Computed values

Within r2SCAN, tetragonal CaIrMnSi2 (I-4m2, tetragonal) is found to have an a-axis lattice constant of 3.988 Å, a lattice constant c of 10.38 Å, a mass density of 6.905 g/cm^3 and a nearest-neighbor distance averaged over all atoms of 2.544 Å. Within SevenNet-0 (machine-learned potential), tetragonal Bi4Hg2SiSn (I-4, tetragonal) is found to have a lowest q = 0 optical phonon frequency ν_opt (minus sign if imaginary) of 20.07 cm-1. Within LDA, monoclinic Al3InS2Si2 (C2, monoclinic) is found to have a volume of 22.1 Å³/atom. monoclinic AsGa3InN3 (Cm, monoclinic) was studied in GFN1-xTB (tight binding), where its volume equals 15.8 Å³/atom. Within PET-OMAD-S (machine-learned potential), RbLiZnF6 (P312) (+1.5% uniaxial strain along [0001]) is found to have a volume of 15.7 Å³/atom. Within rigid-ion Morse (force field), orthorhombic MgO4Zn3 (Cmmm, orthorhombic) (under uniaxial strain of -2.4% in the [100] direction) is found to have a volume of 9.1 Å³/atom. Within r2SCAN, Pd2GeSb (Pmc21) is found to have an average DOS within approximately ±0.2 eV of the Fermi level of 0.415 states/eV per atom. trigonal MoS3TaTe (P3m1, trigonal) was studied in SCAN+rVV10, where its average DOS within approximately ±0.2 eV of the Fermi level equals 0.439 states/eV per atom. Within PBEsol+SOC, SrCu3O4 (Cmmm) is found to have an average DOS within approximately ±0.2 eV of the Fermi level of 0.326 states/eV per atom, a largest local magnetic moment (spin contribution) of 0.192 Bohr magnetons and a maximum absolute local orbital moment of 0.010 Bohr magnetons. Within r2SCAN, orthorhombic NiPt2Zn (Cmmm, orthorhombic) is found to have an a-axis lattice constant of 5.550 Å, a b-axis length of 6.982 Å, a lattice constant c of 2.786 Å, a mass density of 15.82 g/cm^3 and a nearest-neighbor distance averaged over all atoms of 2.629 Å. TaPt6Al (P4/mmm) was studied in EAM (force field), where its stiffness matrix element C44 equals 64.15 GPa, its Poisson's ratio (Voigt–Reuss–Hill average) equals 0.408, its speed of sound (longitudinal, polycrystalline) equals 3.873 km s⁻¹, its S-wave velocity of the polycrystalline material equals 1.523 km s⁻¹ and its Debye temperature Θ_D from the average sound velocity equals 206.5 K. tetragonal AlAsIn4P4 (I-4m2, tetragonal) (pressure: 1 GPa) was studied in r2SCAN (remark: without LO-TO splitting), where its ω_max(Γ) equals 413 cm-1. KAuO (I4/mmm) was studied in MACE-MPA-0 (machine-learned potential) (remark: without LO-TO splitting), where its ω_max(Γ) equals 515 cm-1. orthorhombic O5PbTi2 (Pmmn, orthorhombic) (pressure: 4.5 GPa) was studied in HSE06, where its calculated lowest direct bandgap equals 3.448 eV. hexagonal CuRbS (P63/mmc, hexagonal) was studied in PBEsol, where its electron effective mass equals 0.13 m_0. PdGaSn (F-43m) was studied in r2SCAN, where its volume equals 19.9 Å³/atom.